| formula | theory | remark | activation barrier relative to the adsorbed reactant [eV] | Ea,app (from the gas-phase reactant) [eV] |
|---|---|---|---|---|
| cleavage of SiCl3CH2CHCH2* into CH2CHCH2* and SiCl3* on δ-Ni2Si(100) terminated by Ni (axis convention b < a < c) | r2SCAN+rVV10//rev-vdW-DF2 | the same calculation in rev-vdW-DF2 missed its lab check | 1.67 | -0.34 |